Computed values

| crystal | space group | functional | heat of formation [eV atom⁻¹] |
|---|---|---|---|
| Ba₃SiSe₅ | I4/mcm | MACE-MPA-0 (machine-learned potential) | -1.54 |
| La3In2 | I4/mmm | PBEsol | -0.39 |